First-principles data

(1 1 -5)-oriented InTh5Te4 surface (No. 10) | r²SCAN+rVV10 | specific surface energy: 1.1 J/m2
(1 0 0)-oriented half-Heusler TiRhSn surface | r²SCAN | specific surface energy: 1.4 J/m2
BaCuGa (C2/m), (010) surface | r²SCAN | specific surface energy: 0.6 J/m2
(1 0 0)-oriented orthorhombic perovskite strontium hafnate surface (No. 62) | r²SCAN | specific surface energy: 1.4 J/m2
(2 0 1)-oriented Hf2OsSi2 surface (No. 127) | r²SCAN | specific surface energy: 2.2 J/m2
(1 0 1)-oriented Li4Ir3Al5 surface (No. 44) | r²SCAN | specific surface energy: 1.3 J/m2
(11-20)-oriented TaMoN2 surface (No. 156) | r²SCAN | specific surface energy: 2.7 J/m2
(0 0 1)-oriented Ti5TaAlSnO surface (No. 31) | r²SCAN | specific surface energy: 1.8 J/m2
(10-10)-oriented Sr2Cu3NbO6 surface (No. 193) | r²SCAN | specific surface energy: 0.6 J/m2
La8PdTa7O31F (P1), (010) surface | r²SCAN | specific surface energy: 1.2 J/m2
(1 0 -1)-oriented SrLaMgSbO6 surface (No. 4) | r²SCAN | specific surface energy: 1.5 J/m2
(1 1 1)-oriented Lu2CuAl surface (No. 123) | r²SCAN | specific surface energy: 1.4 J/m2
(1 0 0)-oriented Mg13Zn7Sb4O28F4 surface (No. 121) | r²SCAN | specific surface energy: 1.4 J/m2
(01-12)-oriented Li5Si2 surface (No. 166) | r²SCAN+rVV10 | specific surface energy: 0.9 J/m2
(1 1 2)-oriented TiWAl2 surface (No. 139) | r²SCAN | specific surface energy: 1.8 J/m2
(0001)-oriented HgZr4N3 surface (No. 194) | r²SCAN | specific surface energy: 1.6 J/m2